With r²SCAN, we obtain for Y3ZrN4 (Cmmm) a shear modulus of 144 GPa, a Young's modulus of 345 GPa, a Poisson ratio of 0.20, a density of 6.21 g/cm³, a hydrostatic bulk modulus of 193 GPa and a universal anisotropy index of 0.01.
Calculations on K3AsO3Se (P2_1/m) with r²SCAN yield an electron effective mass of 0.48 m_e.